[r2SCAN + spin-orbit coupling] Ag3Hg2In3Te8 (No. 81), CB electrons (remark: The undoped crystal's own electrons and holes change the coefficient by 10 μV/K or more up to 10¹⁸ per cm³ at 600 K and up to 10¹⁹ at 900 K, and the second set's often at heavier doping and lower temperature too. Those values hang on the gap, and on giving electrons and holes the same relaxation time. r2SCAN usually makes a gap too narrow. HSE06 gives these bands a gap of 0.48 eV): thermoelectric power at 300 K and a carrier density of 1e+18 cm⁻³ = -96 μV K⁻¹, thermoelectric power at 300 K and a carrier density of 1e+19 cm⁻³ = -43 μV K⁻¹